With HSE06, we obtain for Ba$_2$PrTaO$_6$ in #148 (remark: 4f levels left out) a calculated least direct gap of 5.17 eV and a calculated band gap with spin-orbit coupling of 5.00 eV. With r²SCANh, we obtain for MgZnSi$_2$As$_4$ in #82 a calculated least direct gap of 1.93 eV, a calculated band gap with spin-orbit coupling of 1.87 eV, a density of 4.14 g/cm³ and an energy above competing phases of 13 meV/atom.